* MgZn<sub>4</sub>S<sub>4</sub>Te (space group R3m): PET-MAD-S 1.6 (machine-learned potential) elastic constant C<sub>44</sub> 24.53 GPa, ν (Hill average) 0.306, longitudinal wave velocity of the polycrystalline aggregate 4.980 km s⁻¹, polycrystalline shear wave velocity 2.634 km s⁻¹, Debye temperature from elastic constants 313.4 K
* Sc<sub>5</sub>Ag<sub>4</sub>Zn (space group P4/mmm): PET-OMAD-S (machine-learned potential) elastic constant C<sub>44</sub> 52.30 GPa, ν (Hill average) 0.323, longitudinal wave velocity of the polycrystalline aggregate 4.510 km s⁻¹, polycrystalline shear wave velocity 2.308 km s⁻¹, Debye temperature from elastic constants 288.3 K
* Mo2Ru3Ni (space group P3m1): PET-OMat-S (machine-learned potential) elastic constant C<sub>44</sub> 106.8 GPa, ν (Hill average) 0.323, longitudinal wave velocity of the polycrystalline aggregate 5.912 km s⁻¹, polycrystalline shear wave velocity 3.021 km s⁻¹, Debye temperature from elastic constants 417.9 K
* ZrPtZnIn (space group F-43m): GGA-PBEsol elastic constant C<sub>44</sub> 67.73 GPa, ν (Hill average) 0.381, longitudinal wave velocity of the polycrystalline aggregate 4.189 km s⁻¹, polycrystalline shear wave velocity 1.835 km s⁻¹, Debye temperature from elastic constants 237.5 K
* BaTiNiAs<sub>2</sub> (space group I-4m2): PET-OMat-S (machine-learned potential) elastic constant C<sub>44</sub> 33.10 GPa, ν (Hill average) 0.288, longitudinal wave velocity of the polycrystalline aggregate 4.116 km s⁻¹, polycrystalline shear wave velocity 2.245 km s⁻¹, Debye temperature from elastic constants 265.7 K
* WNi<sub>2</sub> (space group P6/mmm): MACE-MPA-0 (machine-learned potential) elastic constant C<sub>44</sub> 65.94 GPa, ν (Hill average) 0.337, longitudinal wave velocity of the polycrystalline aggregate 5.441 km s⁻¹, polycrystalline shear wave velocity 2.699 km s⁻¹, Debye temperature from elastic constants 389.9 K
* MnPd<sub>2</sub>Ga (space group I4/mmm): MACE-MPA-0 (machine-learned potential) elastic constant C<sub>44</sub> 76.80 GPa, ν (Hill average) 0.361, longitudinal wave velocity of the polycrystalline aggregate 4.636 km s⁻¹, polycrystalline shear wave velocity 2.163 km s⁻¹, Debye temperature from elastic constants 294.4 K
* SnZnSe2 (space group P63mc): SevenNet-l3i5+D3(BJ) (machine-learned potential) elastic constant C<sub>44</sub> 4.21 GPa, ν (Hill average) 0.410